First-principles data

r²SCAN+rVV10 gives the reaction O-H* + Sb(OEt)3 → O-Sb(OEt)2* + EtOH (first ligand exchange) on hydroxylated HfO2 (monoclinic) (-111), 2.3 terminal + 2.3 bridging OH/nm^2 (periodic surface cell, 1.31 nm²) (remark: other bonds change too) a product-state bond length of the newly formed Sb–O bond of 1.94 Å.